First-principles data

1. Y2O (P63mc): WC DOS within ~0.2 eV of EF 0.884 states/eV per atom
2. hexagonal LaSiZn (P-6m2), (0001) in-plane biaxial strain of +3%, no out-of-plane cell relaxation: r2SCAN meta-GGA DOS within ~0.2 eV of EF 0.620 states/eV per atom, Fermi velocity averaged over the Fermi surface 3.663 10⁵ m/s, strain energy per atom 25.81 meV atom⁻¹, average in-plane stress (σxx + σyy)/2 (tensile > 0) 5.701 GPa